Simulation summary

GaCdAsS [#160] / DFT-r2SCAN / wavenumber ν̃ of the most intense IR line 312 cm-1 / IIR of the strongest band 394 km/mol / sum of infrared (IR) band intensities 1140 km/mol / maximum polar LO phonon wavenumber 355 cm-1
V2CuSrO7 [#62] / r²SCAN and HSE06 / wavenumber ν̃ of the most intense IR line 763 cm-1 / IIR of the strongest band 3001 km/mol / sum of infrared (IR) band intensities 8600 km/mol / maximum polar LO phonon wavenumber 1057 cm-1
BeZnGe2As4 [I-4] / DFT-r2SCAN / wavenumber ν̃ of the most intense IR line 474 cm-1 / IIR of the strongest band 449 km/mol / sum of infrared (IR) band intensities 1224 km/mol / maximum polar LO phonon wavenumber 512 cm-1
SnBeAsP [#24] / DFT-r2SCAN / wavenumber ν̃ of the most intense IR line 542 cm-1 / IIR of the strongest band 323 km/mol / sum of infrared (IR) band intensities 1118 km/mol / maximum polar LO phonon wavenumber 560 cm-1
CdPt3O6 [Cmmm] / DFT-r2SCAN / wavenumber ν̃ of the most intense IR line 612 cm-1 / IIR of the strongest band 1513 km/mol / sum of infrared (IR) band intensities 3725 km/mol / maximum polar LO phonon wavenumber 695 cm-1
ZrSrSiO5 [#15] / DFT-r2SCAN / wavenumber ν̃ of the most intense IR line 524 cm-1 / IIR of the strongest band 1218 km/mol / sum of infrared (IR) band intensities 8374 km/mol / maximum polar LO phonon wavenumber 978 cm-1
Ru3Ti2Sb2 [#160] / DFT-r2SCAN / wavenumber ν̃ of the most intense IR line 231 cm-1 / IIR of the strongest band 3393 km/mol / sum of infrared (IR) band intensities 7524 km/mol / maximum polar LO phonon wavenumber 308 cm-1
Ba4SeS3 [#65] / r²SCAN+rVV10 and r²SCAN / wavenumber ν̃ of the most intense IR line 155 cm-1 / IIR of the strongest band 609 km/mol / sum of infrared (IR) band intensities 2615 km/mol / maximum polar LO phonon wavenumber 246 cm-1
K2NaAlF6 [Fm-3m] / DFT-r2SCAN / wavenumber ν̃ of the most intense IR line 590 cm-1 / IIR of the strongest band 1235 km/mol / sum of infrared (IR) band intensities 2124 km/mol / maximum polar LO phonon wavenumber 666 cm-1
Mg3Te2Se [#9] / r²SCAN+rVV10 and r²SCAN / wavenumber ν̃ of the most intense IR line 244 cm-1 / IIR of the strongest band 260 km/mol / sum of infrared (IR) band intensities 1632 km/mol / maximum polar LO phonon wavenumber 311 cm-1
OsLi4H6 [#167] / DFT-r2SCAN / wavenumber ν̃ of the most intense IR line 1590 cm-1 / IIR of the strongest band 2736 km/mol / sum of infrared (IR) band intensities 9348 km/mol / maximum polar LO phonon wavenumber 1710 cm-1
ZnNdSbO [#129] / DFT-r2SCAN / wavenumber ν̃ of the most intense IR line 322 cm-1 / IIR of the strongest band 1588 km/mol / sum of infrared (IR) band intensities 3317 km/mol / maximum polar LO phonon wavenumber 506 cm-1
Lu2(CN2)3 [R32] / DFT-r2SCAN / wavenumber ν̃ of the most intense IR line 2090 cm-1 / IIR of the strongest band 12973 km/mol / sum of infrared (IR) band intensities 18528 km/mol / maximum polar LO phonon wavenumber 2267 cm-1
AgInP2O7 [P21/c] / DFT-r2SCAN / wavenumber ν̃ of the most intense IR line 1106 cm-1 / IIR of the strongest band 1557 km/mol / sum of infrared (IR) band intensities 7567 km/mol / maximum polar LO phonon wavenumber 1254 cm-1
Mg5VO6 [C2/m] / r²SCAN+U and HSE06 / wavenumber ν̃ of the most intense IR line 408 cm-1 / IIR of the strongest band 1654 km/mol / sum of infrared (IR) band intensities 7059 km/mol / maximum polar LO phonon wavenumber 707 cm-1
BiRbSiS4 [#14] / r²SCAN+rVV10 and r²SCAN / wavenumber ν̃ of the most intense IR line 554 cm-1 / IIR of the strongest band 532 km/mol / sum of infrared (IR) band intensities 2945 km/mol / maximum polar LO phonon wavenumber 579 cm-1